DFT results

Ti2V(PO4)3 in #161 (temperature: 300) was studied in Boltzmann equation in the hybrid HSE06 (remark: without scattering by spins, k-mesh untested), where its average κ_L at 300 K (HSE06, BTE) equals 5.45 W/m·K, its lowest directional lattice thermal conductivity at 300 K from the Boltzmann transport equation with HSE06 equals 5.04 W/m·K and its lattice thermal conductivity anisotropy ratio κ_max/κ_min at 300 K (BTE, HSE06) equals 1.12.
Within r2SCAN+rVV10, CoIn4 in #123 is found to have a G-modulus of 14 GPa and a Young modulus of 40 GPa.
Within HSE06, TaIBr4 in #2 is found to have a calculated band gap of 2.54 eV.
Ba5Bi3O in #140 was studied in r2SCAN+rVV10, where its largest local moment equals 0.22 Bohr magnetons, its μ_0M_s equals 0.00 T and its energetic preference for ferromagnetism over the lowest-lying alternative ordering equals -7 meV per magnetic atom.
Within r2SCAN, rhombohedral LaOF in R-3m is found to have a κ_L along a at 300 K (BTE, r2SCAN) of 8.15 W/m·K, a b-axis lattice thermal conductivity at 300 K from the Boltzmann transport equation with r2SCAN of 8.15 W/m·K, a κ_ph ∥ c (300 K, BTE, r2SCAN) of 4.98 W/m·K, a phonon MFP at 50% of cumulative κ_L at 300 K from the Boltzmann transport equation with r2SCAN of 23.6 nm, an isotope-pure κ_ph at T = 300 K, averaged over directions (BTE, r2SCAN) of 7.10 W/m·K and a four-phonon scattering fraction for heat-carrying modes at 300 K from the Boltzmann transport equation with r2SCAN of 4.0 %.
MgAl2S4 in #166 was studied in Boltzmann equation in r2SCAN+rVV10, where its wave-like tunneling fraction of the lattice thermal conductivity at 300 K from the Boltzmann transport equation with r2SCAN equals 0.84 %, its ratio of maximum to minimum directional lattice thermal conductivity at 300 K from the Boltzmann transport equation with the r2SCAN functional equals 6.47, its lattice thermal conductivity along the least conductive direction at 300 K (BTE, r2SCAN) equals 3.91 W/m·K, its average phonon broadening relative to mode frequency at 300 K from the BTE with the r2SCAN functional equals 1.01 % and its average κ_lat (r2SCAN+vdW, 300 K) equals 18.2 W/m·K.
TaNbO4 in C2/m was studied in r2SCAN, where its calculated band gap equals 0.28 eV.
BaZn2Si2O7 in #63 was studied in AMSET without the carriers' screening of phonons (r2SCAN's bands fitted to HSE06's, with spin-orbit coupling), where its AMSET-calculated hole mobility μ_h at 900 K equals 0.0 cm² V⁻¹ s⁻¹, its peak thermoelectric power factor (PF) for holes calculated with AMSET at 900 K equals 0.5 μW/(cm K²), its Seebeck coefficient calculated with AMSET at 900 K and a hole concentration of 10¹⁹ cm⁻³ equals 551 uV/K, its maximum p-type thermoelectric figure of merit at 900 K (assumed κ_L) equals 0.05, its second-best-axis μ_p at 900 K computed with AMSET equals 0.0 cm² V⁻¹ s⁻¹ and its hole POP scattering rate at 900 K (undoped crystal) equals 2221.5 per ps.
TaGeSi in #153 was studied in r2SCAN, where its middle principal plasma frequency normalised by the highest equals 0.86, its α_sol (flat surface) equals 48 %, its visible light transmittance of a film 10 nm thick equals 14 %, its plasmonic figure of merit −ε′/ε″ at 633 nm equals 0.00, its reflectance at 633 nm equals 50 % and its reflectance difference between polarizations at 633 nm equals 6 points.
a (210)-oriented Ba3BiO surface in #221 was studied in r2SCAN (remark: perhaps lowered by a distortion), where its E_surf equals 0.37 J m-2.
Within r2SCAN+rVV10, pre-perovskite PbTiO3 in #87 is found to have a G-modulus of 46 GPa and a Young modulus of 114 GPa. In experiments on PbTiO3 (P4mm), the Young's modulus is 81 GPa (298 K).
Li3LuO3 in #148 was studied in r2SCAN, where its bulk modulus K equals 98 GPa.
Rh3InPbS2 in #166 was studied in r2SCAN+rVV10, from the Fermi surface, where its average plasma frequency ω_p equals 0.49 eV.
Sr3TaSb3O in Pnma was studied in r2SCAN+rVV10, where its mean atomic volume equals 32.2 Å³ per atom.
a (100)-oriented pyrochlore Ca2Nb2O7 surface was studied in r2SCAN, where its E_surf equals 1.40 J m-2.
Cu3Au7 in P4/mmm was studied in r2SCAN, where its mean atomic volume equals 15.8 Å³ per atom.
Within HSE06, AgScW2O8 in #12 is found to have a calculated band gap of 4.23 eV.
Within r2SCANh, HgSc2O4 in C2/m is found to have a calculated band gap of 3.30 eV.
Within r2SCAN, V6AlSn in #123 (remark: the magnetic order is undecided) is found to have a magnetic moment of 0.08 Bohr magnetons per atom.
AgZnInTe3 in #21 was studied in r2SCAN, where its G-modulus equals 17 GPa and its Young modulus equals 45 GPa.
Mg3CdSe4 in P-43m was studied in r2SCAN+rVV10, where its lattice thermal conductivity along the most conductive direction at 300 K (BTE, r2SCAN) equals 8.50 W/m·K.
a (10-11)-oriented LiCo6Ge6 surface in #191 was studied in r2SCAN, where its E_surf equals 1.50 J m-2.
Within r2SCAN, of the electrons alone, at long wavelengths, In2GeTe4 in #82 is found to have a birefringence δ of 0.012 and a RI of 3.291.
Within HSE06, orthorhombic perovskite PrGaO3 is found to have a lattice thermal conductivity along the most conductive direction at 300 K from the Boltzmann transport equation with HSE06 of 6.53 W/m·K.